Simulation summary

compound & space group & case & theory & magnetization M [μB/atom] & observed \\
\hline
Ni4O8SiTi & F-43m & - & PBE+U & 0.57 & - \\
Co2ZrSnH6 & Amm2 & spins alternating (100) planes & DFT-LDA & 0.00 & - \\
FeIrPt2 & Fm-3m & lattice fixed to that of FeIrNi2 & WC & 0.64 & - \\
Ni3Ga & Pm-3m & - & DFT (PBEsol) & 0.19 & Ni3Ga (Pm-3m): saturation moment per atom = 0.029 μB (doped with 0.1 at.% Fe; printed per Fe atom, magnetization) \\
F9Mn2NaPb & C2/c & - & PBE+U & 0.61 & - \\
FeKO9P3 & R3 & - & PBE+U & 0.29 & - \\
FePtNi6 & Pmm2 & -1.5% biaxial strain in the (001) plane, other dimensions held & DFT (PBE) & 0.86 & - \\
FeNaO6Sn2 & C2/c & antiferromagnetic order between adjacent (001) planes & DFT-LDA & 0.00 & - \\